First-principles data

At the HSE06 level, a vacant O site neighboring a C atom occupying an O lattice site (Va_O–C_O) in baddeleyite (ZrO2) (charge +1, spin 1/2, on the O site with 4 Zr at a mean 2.21 Å and the O site with 3 Zr at a mean 2.09 Å, about C1 symmetry, nucleus: O with 3 Zr at 2.06 to 2.14 Å, 4.44 Å from the atom with the most spin) (remark: this charge is never the stable one) shows a smallest-magnitude principal value of the ¹⁷O hyperfine tensor of -7.45 MHz, a ¹⁷O principal hyperfine coupling constant (middle by magnitude) of -7.50 MHz, a principal component of A(¹⁷O) with the largest absolute value of -15.7 MHz and a core contribution to the ¹⁷O Fermi contact term of 2.12 MHz.